{"formula": "niobium nitride (NbN)", "sg": "P-6m2", "case": "Zn impurity, rich limits set by the pure elements or spontaneous vacancies, ignoring other compounds", "xc": "DFT-r2SCAN", "remark": "this method missed its lab check", "equilibrium activation energy of diffusion by Nb vacancies, from its most stable site (Nb-rich) [eV]": 5.45, "equilibrium activation energy of diffusion by N vacancies, from its most stable site (Nb-rich) [eV]": 6.43, "equilibrium activation energy of diffusion by Nb vacancies, from its most stable site (N-rich) [eV]": 2.79, "equilibrium activation energy of diffusion by N vacancies, from its most stable site (N-rich) [eV]": 14.40}
{"formula": "Nb2N", "sg": "P-31m", "case": "dissolved Hf, rich limits set by the pure elements or spontaneous vacancies, ignoring other compounds", "xc": "RPBE on r²SCAN geometries", "remark": "the same calculation in r2SCAN missed its lab check", "equilibrium activation energy of diffusion by Nb vacancies, from its most stable site (Nb-rich) [eV]": 5.64, "equilibrium activation energy of diffusion by Nb vacancies, from its most stable site (N-rich) [eV]": 4.43}
{"formula": "niobium disilicide (NbSi2)", "sg": "P6_222", "case": "Y impurity, rich limits set by the pure elements or spontaneous vacancies, ignoring other compounds", "xc": "PBEsol on r²SCAN geometries", "remark": "the same calculation in r2SCAN missed its lab check; this route is in doubt", "equilibrium activation energy of diffusion by Nb vacancies, from its most stable site (Nb-rich) [eV]": 8.40, "equilibrium activation energy of diffusion by Nb vacancies, from its most stable site (Si-rich) [eV]": 6.43}